DFT results

| formula | symmetry | case | experiment | functional | remark | result |
|---|---|---|---|---|---|---|
| CaY2Te3 | P-3m1, no. 164 | - | - | MS0 | - | near-Fermi-level density of states (DOS, window half-width ≈ 0.4 eV) 0.372 states/eV per atom |
| WPd2(1 0 0) surface | Immm, no. 71 | 4.1 Å film | - | DFT-LDA | - | calculated electronic band gap 0.00 eV |
| Pd2Te2SeS | - | Br_Se in a sheet, 1 in 4 | - | HSE06+D3(BJ) | doubtful: it includes the strain energy of another functional's geometry | substitution energy 0.15 eV |
| SrLaCo(0 0 1) surface | Cmcm, no. 63 | 5.9 Å film | - | DFT (PBEsol) | - | near-Fermi-level density of states (DOS, window half-width ≈ 0.2 eV) 1.205 states/eV per atom |
| SiTe | - | Al substituting for Si in a sheet, 1 in 18 | - | PET-OMAD-S (machine-learned potential) | - | substitution energy -0.63 eV |
| Zr2TiRh3 | Immm, no. 71 | - | - | PET-OMat-S (machine-learned potential) | - | softest optical mode frequency at q = 0 (negative if unstable) 82.69 cm-1 |
| InGa3AlP4Sb | Pm, no. 6 | - | - | DFT (PBEsol) | - | enthalpy of mixing ΔH_mix from the R3m end members In4AlP4Sb and Ga4AlP4Sb -0.597 meV/atom |
| BaIrSbO6(11-20) surface | P312, no. 149 | 10.6 Å film | - | r2SCAN meta-GGA | - | VBM depth below vacuum 5.46 eV |
| Mg2PdGa3 | P63/mmc | (10-10) surface, 13.6 Å film | - | DFT (PBEsol) | - | electron work function 3.88 eV |
| Ti5Ta2Nb | Fmm2, no. 42 | neutral Ta_Nb, 32-atom cell | - | DFT (PBEsol) | - | near-Fermi-level density of states (DOS, window half-width ≈ 0.4 eV) 1.415 states/eV per atom |
| V10Co(1 1 0) surface | C2/m, no. 12 | 7.7 Å film | - | r2SCAN+rVV10 | - | near-Fermi-level density of states (DOS, window half-width ≈ 0.2 eV) 1.159 states/eV per atom |
| Cu3SbSe4 | Pmm2, no. 25 | - | Cu3SbSe4 (I-42m): band gap 0.31 eV (300 K, reported gaps scatter widely, probably defects, absorption) | optB88-vdW | - | calculated electronic band gap 0.00 eV |
| SrScSb | I4/mmm | neutral Sb-on-Sc antisite, 30-atom cell, from the pure elements | - | r2SCAN meta-GGA | - | ΔEf -0.37 eV |
| K2TaSnO6 | Fm-3m, no. 225 | Ge_Sn, 1 in 4 | - | vdW-DF-cx | doubtful: it includes the strain energy of another functional's geometry | substitution energy 0.50 eV |
| BaCuPS4(1 0 0) surface | I-4, no. 82 | 6.8 Å film | - | HSE06 hybrid DFT | - | calculated electronic band gap 3.61 eV |
| Pt2Au | - | thin film exposing the (0001) face, about 14 Å thick ({111} on the underlying cubic axes), with Ni for the outermost Pt | - | HSE06 hybrid DFT | - | total magnetic moment per atom 0.37 μB per atom |